DFT results

Calculations on monoclinic CsNaZn₂AsP (Pm) (2/2 superlattice) with mTASK yield a theoretical band gap of 1.20 eV. Calculations on MgHf2In (P4/mmm) with HSE06 yield a theoretical band gap of 0.00 eV. With vdW-DF2, we obtain for tetragonal CrFe₂Co (I4̄m2) a magnetic moment of 0.13 Bohr magnetons per atom. With DD-RSH-CAM, we obtain for monoclinic SiGeO₄ (P2₁) (4/4 superlattice) a theoretical band gap of 9.06 eV. With PBEsol+DMFT, we obtain for hexagonal PdPtGe (P6₃mc) a largest persistent d-electron local moment in the paramagnet of 0.019 μB, a maximum instantaneous local moment of a d shell of 0.740 μB and a quasi-particle mass in units of the bare band mass of 1.015. Calculations on tetragonal Cd₄S₂SeTe (I4̄) with Stillinger-Weber (force field) yield a bulk modulus K of 54 GPa. Calculations on rhombohedral HgBiAs (R3m) with PBEsol yield a density of states within about 0.4 eV of the Fermi energy of 0.329 states/eV per atom. With PET-OMat-S (machine-learned potential), we obtain for tetragonal BaCoRhAs₂ (I4̄m2) an elastic stiffness coefficient c44 of 30.85 GPa, an ω_max(Γ) of the simulation cell of 257.1 cm-1, a VRH Poisson's ratio of 0.317, a longitudinal wave velocity of the polycrystalline aggregate of 3.685 km s⁻¹, a S-wave velocity of the polycrystalline material of 1.908 km s⁻¹ and a Debye characteristic temperature from elastic data of 230.4 K. Calculations on cubic MnCoPtAl (F4̄3m) with PBEsol yield a cell volume per atom of 12.9 A^3/atom. Calculations on triclinic Ir₂Sn₂SeS (P1̄) (4/4 superlattice) with PET-OMat-S (machine-learned potential) yield a cell volume per atom of 20.0 A^3/atom. With r2SCAN, we obtain for hexagonal CaRu₂Ni₃ (P6/mmm) a heat of formation of 0.11 eV/atom. Calculations on CaPbTl2Se2Br2 (R3m) (2 + 2 superlattice) with r²SCAN+rVV10 yield a cell volume per atom of 31.7 A^3/atom.